Computed values

- wurtzite zinc(II) sulfide in P6₃mc: PET-OMat-S+D3(BJ) (machine-learned potential) relative energy E_rel (reference: P3m1 structure) 3.07 meV/atom